formula; space group; case; method; remark; result
orthorhombic NbTi3O8 (niobium titanium oxide); Immm; -1.5% biaxial (001) strain at constant perpendicular cell length; DFT-PBEsol; -; "energy relative to the unstrained structure 10.24 meV atom⁻¹; ⟨σ∥⟩ (tension positive) -10.20 GPa"
monoclinic Cd4BeSe2Te3; Cm; uniaxial [001] strain of -2%; DFT-r2SCAN; -; "energy relative to the unstrained structure 1.244 meV atom⁻¹; axial stress under uniaxial loading (tensile positive) -0.607 GPa"
cubic Pt-Ag compound PtAg3; Pm-3m; (001) biaxial strain, ε = +1.5%; SevenNet-l3i5 (machine-learned potential); -; "energy relative to the unstrained structure 2.585 meV atom⁻¹; ⟨σ∥⟩ (tension positive) 1.508 GPa"
PtCrO2; C2/m; +3.6% uniaxial strain along [001], other dimensions held; MACE-MPA-0 (machine-learned potential); doubtful; "energy relative to the unstrained structure 23.43 meV atom⁻¹; axial stress under uniaxial loading (tensile positive) 17.19 GPa"
Cd2Zn2S3Se; P3m1; -3% biaxial strain in the (0001) plane; PET-OMAD-S (machine-learned potential); -; "energy relative to the unstrained structure 14.40 meV atom⁻¹; ⟨σ∥⟩ (tension positive) -3.492 GPa"
trigonal Hf4ZrNbN6 (hafnium zirconium niobium nitride); P3m1; (0001) biaxial strain, ε = +1.5%; PET-OMat-S (machine-learned potential); -; "energy relative to the unstrained structure 6.373 meV atom⁻¹; ⟨σ∥⟩ (tension positive) 5.789 GPa"
monoclinic PdNiGeSi; Pm; (100) biaxial strain, ε = +1%; MACE-MPA-0 (machine-learned potential); -; "energy relative to the unstrained structure 1.578 meV atom⁻¹; ⟨σ∥⟩ (tension positive) 1.754 GPa"
Heusler InNi2Mg; Fm-3m; (001) biaxial strain, ε = +0.75%; DFT-r2SCAN; doubtful: it includes the strain energy of another functional's geometry; energy relative to the unstrained structure 1.321 meV atom⁻¹
tetragonal Ca2ZnN2 (calcium zinc nitride); I4/mmm; uniaxial [110] strain of +2.4%; DFT-PBE; -; "energy relative to the unstrained structure 3.258 meV atom⁻¹; axial stress under uniaxial loading (tensile positive) 2.583 GPa"
rhombohedral NaSbTe2; R-3m; [0001] axis strained by +3.6%, remaining dimensions unchanged; DFT-PBEsol; -; "energy relative to the unstrained structure 4.328 meV atom⁻¹; axial stress under uniaxial loading (tensile positive) 1.363 GPa"
tetragonal ordered Zr0.5Ti0.5O2; I-4m2; (001) biaxial strain, ε = +3%; WC; -; "energy relative to the unstrained structure 18.56 meV atom⁻¹; ⟨σ∥⟩ (tension positive) 7.812 GPa"
orthorhombic ordered Hf0.75Zr0.25O2; Amm2; uniaxial [001] strain of -2%; MACE-MPA-0 (machine-learned potential); -; "energy relative to the unstrained structure 3.987 meV atom⁻¹; axial stress under uniaxial loading (tensile positive) -5.804 GPa"
monoclinic zirconium(IV) iodide; C2/c; (001) biaxial strain, ε = -2.25%; PBE+D3(BJ); -; "energy relative to the unstrained structure 3.250 meV atom⁻¹; ⟨σ∥⟩ (tension positive) -0.625 GPa"
tetragonal ordered Sr0.5Ba0.5TiO3; P4/mmm; (001) biaxial strain, ε = -2%; rigid-ion Morse (force field); -; "energy relative to the unstrained structure 7.653 meV atom⁻¹; ⟨σ∥⟩ (tension positive) -5.101 GPa"
rhombohedral ordered Hf0.6Zr0.4O2; R-3m; (10-10) biaxial strain, ε = +1.5%; PET-OMat-S (machine-learned potential); -; "energy relative to the unstrained structure 5.071 meV atom⁻¹; ⟨σ∥⟩ (tension positive) 4.841 GPa"
rhombohedral ordered PbS0.4Se0.6; R-3m; uniaxial [11-20] strain of +0.5%; DFT (LDA); -; "energy relative to the unstrained structure 0.136 meV atom⁻¹; axial stress under uniaxial loading (tensile positive) 0.336 GPa"
Fe2Se3O9; P63/m; +1.5% uniaxial strain along [0001]; CHGNet 0.3.0 (machine-learned potential); not the ground state; "energy relative to the unstrained structure 0.795 meV atom⁻¹; axial stress under uniaxial loading (tensile positive) 1.089 GPa"
monoclinic NaAg4Br5 (sodium silver bromide); C2/m; (001) biaxial strain, ε = +2.4%; GFN1-xTB (tight binding); -; "energy relative to the unstrained structure 3.914 meV atom⁻¹; ⟨σ∥⟩ (tension positive) 1.057 GPa"
cubic Ca-In compound Ca3In; Fm-3m; +1.5% biaxial (111) strain at constant perpendicular cell length; CHGNet 0.3.0 (machine-learned potential); -; "energy relative to the unstrained structure 2.504 meV atom⁻¹; ⟨σ∥⟩ (tension positive) 0.704 GPa"
monoclinic Pb6SSe2Te3; C2; (100) biaxial strain, ε = +0.8%; GFN1-xTB (tight binding); -; "energy relative to the unstrained structure 1.307 meV atom⁻¹; ⟨σ∥⟩ (tension positive) 0.603 GPa"
trigonal Sc2InN3 (scandium indium nitride); P-3m1; (0001) biaxial strain, ε = +1%; DFT (LDA); -; "energy relative to the unstrained structure 3.324 meV atom⁻¹; ⟨σ∥⟩ (tension positive) 4.675 GPa"
monoclinic ordered In0.5Ga0.5P; Cm; (001) biaxial strain, ε = +1%; DFT-PBEsol; -; "energy relative to the unstrained structure 1.723 meV atom⁻¹; ⟨σ∥⟩ (tension positive) 1.271 GPa"
monoclinic PdNiGe2 (palladium nickel germanide); P2_1/m; +4.5% biaxial (010) strain at constant perpendicular cell length; PET-OMAD-S (machine-learned potential); -; "energy relative to the unstrained structure 47.77 meV atom⁻¹; ⟨σ∥⟩ (tension positive) 10.61 GPa"
orthorhombic Ti2N2O; Cmc2_1; uniaxial [100] strain of -3%; DFT-PBE; -; "energy relative to the unstrained structure 4.927 meV atom⁻¹; axial stress under uniaxial loading (tensile positive) -2.990 GPa"